Simulation summary

adsorbed SiHI3 on Si-terminated C54-TiSi2(111) by detailed balance with unit sticking on r²SCAN+rVV10//rev-vdW-DF2 (remark: the same calculation in rev-vdW-DF2 missed its lab check on binding energies; some starts fell apart, so it may be short-lived) => log10 of the desorption rate constant in s⁻¹ (200 °C) 11.1, log10 of the desorption rate constant in s⁻¹ (300 °C) 12.1, log10 of the desorption rate constant in s⁻¹ (400 °C) 12.7
IrF4(ads) on Ir(111) by detailed balance with unit sticking on RPBE//rev-vdW-DF2 (remark: the same calculation in rev-vdW-DF2 missed its lab check on binding energies) => log10 of the desorption rate constant in s⁻¹ (200 °C) 3.9, log10 of the desorption rate constant in s⁻¹ (300 °C) 6.1, log10 of the desorption rate constant in s⁻¹ (400 °C) 7.7
MoOI3(ads) on Mo(110) by detailed balance with unit sticking on rev-vdW-DF2 (remark: this method missed its lab check on binding energies; some starts fell apart, so it may be short-lived) => log10 of the desorption rate constant in s⁻¹ (200 °C) -54.2, log10 of the desorption rate constant in s⁻¹ (300 °C) -41.4, log10 of the desorption rate constant in s⁻¹ (400 °C) -32.4
Al(C2H5)2(EtCp) adsorbed on Al-terminated RuAl(100) by detailed balance with unit sticking on r²SCAN+rVV10//rev-vdW-DF2 (remark: the same calculation in rev-vdW-DF2 missed its lab check on binding energies) => log10 of the desorption rate constant in s⁻¹ (200 °C) 1.8, log10 of the desorption rate constant in s⁻¹ (300 °C) 5.0, log10 of the desorption rate constant in s⁻¹ (400 °C) 7.2
Al(C2H5)2Cl on the mixed aluminum/scandium-terminated Al3Sc (111) surface by detailed balance with unit sticking on rev-vdW-DF2 (remark: this method missed its lab check on binding energies) => log10 of the desorption rate constant in s⁻¹ (200 °C) 0.1, log10 of the desorption rate constant in s⁻¹ (300 °C) 3.2, log10 of the desorption rate constant in s⁻¹ (400 °C) 5.3
CH3I adsorbed on Al/Ir-terminated IrAl(110) by detailed balance with unit sticking on rev-vdW-DF2 (remark: this method missed its lab check on binding energies) => log10 of the desorption rate constant in s⁻¹ (200 °C) 6.2, log10 of the desorption rate constant in s⁻¹ (300 °C) 7.7, log10 of the desorption rate constant in s⁻¹ (400 °C) 8.7
Al(CH3CH(CH2)CH3)F2 fragment on the aluminum/Rh-terminated RhAl(110) surface by detailed balance with unit sticking on r²SCAN+rVV10//rev-vdW-DF2 (remark: the same calculation in rev-vdW-DF2 missed its lab check on binding energies) => log10 of the desorption rate constant in s⁻¹ (200 °C) -5.3, log10 of the desorption rate constant in s⁻¹ (300 °C) -1.2, log10 of the desorption rate constant in s⁻¹ (400 °C) 1.7
PH3(ads) on Ru(0001) by detailed balance with unit sticking on optB88-vdW//rev-vdW-DF2 (remark: the same calculation in rev-vdW-DF2 missed its lab check on binding energies; some starts fell apart, so it may be short-lived) => log10 of the desorption rate constant in s⁻¹ (200 °C) -0.8, log10 of the desorption rate constant in s⁻¹ (300 °C) 1.9, log10 of the desorption rate constant in s⁻¹ (400 °C) 3.8
CH3CH(CH3)CH3 on the mixed aluminum/cobalt-terminated CoAl (110) surface by detailed balance with unit sticking on rev-vdW-DF2 (remark: this method missed its lab check on binding energies) => log10 of the desorption rate constant in s⁻¹ (200 °C) 10.8, log10 of the desorption rate constant in s⁻¹ (300 °C) 11.6, log10 of the desorption rate constant in s⁻¹ (400 °C) 12.1
SiBr3I adsorbed on Si-terminated tetragonal MoSi2(112) by detailed balance with unit sticking on rev-vdW-DF2 (remark: this method missed its lab check on binding energies; an adsorbate has partly split) => log10 of the desorption rate constant in s⁻¹ (200 °C) 5.7, log10 of the desorption rate constant in s⁻¹ (300 °C) 7.4, log10 of the desorption rate constant in s⁻¹ (400 °C) 8.6
CH3CH(CH3)NC(CH3)NC(CH3)CH3 on the mixed cobalt/silicon-terminated CoSi (100) surface by detailed balance with unit sticking on optB88-vdW//rev-vdW-DF2 (remark: the same calculation in rev-vdW-DF2 missed its lab check on binding energies) => log10 of the desorption rate constant in s⁻¹ (200 °C) -7.7, log10 of the desorption rate constant in s⁻¹ (300 °C) -2.7, log10 of the desorption rate constant in s⁻¹ (400 °C) 0.8
CH3NHCH2CH2N(CH3)CH3 surface species on a CoSi2(111) slab with silicon termination by detailed balance with unit sticking on r²SCAN+rVV10//rev-vdW-DF2 (remark: the same calculation in rev-vdW-DF2 missed its lab check on binding energies) => log10 of the desorption rate constant in s⁻¹ (200 °C) -0.8, log10 of the desorption rate constant in s⁻¹ (300 °C) 2.8, log10 of the desorption rate constant in s⁻¹ (400 °C) 5.2
(CH3)3CNH2 surface species on a Mo3Si(110) slab with silicon termination by detailed balance with unit sticking on rev-vdW-DF2 (remark: this method missed its lab check on binding energies) => log10 of the desorption rate constant in s⁻¹ (200 °C) 5.3, log10 of the desorption rate constant in s⁻¹ (300 °C) 7.4, log10 of the desorption rate constant in s⁻¹ (400 °C) 8.9
N(CH3)3 adsorbed on Al-terminated Al3Ti(110) by detailed balance with unit sticking on optB88-vdW//rev-vdW-DF2 (remark: the same calculation in rev-vdW-DF2 missed its lab check on binding energies) => log10 of the desorption rate constant in s⁻¹ (200 °C) 6.0, log10 of the desorption rate constant in s⁻¹ (300 °C) 7.8, log10 of the desorption rate constant in s⁻¹ (400 °C) 9.0
SiCl3F surface species on a Mo5Si3(110) slab with silicon termination by detailed balance with unit sticking on r²SCAN+rVV10//rev-vdW-DF2 (remark: the same calculation in rev-vdW-DF2 missed its lab check on binding energies) => log10 of the desorption rate constant in s⁻¹ (200 °C) 12.3, log10 of the desorption rate constant in s⁻¹ (300 °C) 12.9, log10 of the desorption rate constant in s⁻¹ (400 °C) 13.3
CH2NH on the mixed hafnium/nitrogen-terminated HfN (100) surface by detailed balance with unit sticking on rev-vdW-DF2 (remark: this method missed its lab check on binding energies) => log10 of the desorption rate constant in s⁻¹ (200 °C) -3.7, log10 of the desorption rate constant in s⁻¹ (300 °C) -0.1, log10 of the desorption rate constant in s⁻¹ (400 °C) 2.3